## calcium lanthanum silver fluoride (Ca2LaAgF8) in I4/mmm, no. 139
DFT (r2SCAN) results
u_rms of F along c at 298 K: 0.109 Å
u_rms of F perpendicular to c at 298 K: 0.106 Å

## RhSeF in P3m1, no. 156, T = 600 K
r2SCAN+rVV10 results
lattice thermal conductivity κL: 8.6 W m⁻¹ K⁻¹
kL (no isotope scattering): 8.6 W m⁻¹ K⁻¹
κL at 100 nm grain size: 6.6 W m⁻¹ K⁻¹
lattice heat diffusivity: 3.4 mm²/s
isochoric heat capacity per unit volume: 2.51 MJ/(m³ K)
heat-capacity-weighted anharmonic phonon linewidth as a percentage of frequency: 3.1

## orthorhombic OsF6
r2SCAN+rVV10 results
phonon band center: 306 cm-1
Debye temperature θD from the average phonon frequency: 586 K
largest gap in the vibrational density of states (VDOS): 136 cm-1
E_ZPE: 56.8 meV/atom
mass-specific isochoric heat capacity at 298 K: 0.460 J/g·K

## CuInSeS in I2_12_12_1, no. 24
DFT (r2SCAN) results
atomic volume: 23 Å³ per atom